DFT results

compound & space group & functional & energy of formation [eV per atom] \\
\hline
orthorhombic Ti$_7$Ta & Amm2 & DFT-r2SCAN & 0.05 \\
Ta2ReRh & Fm-3m & DFT (LDA) & -0.31 \\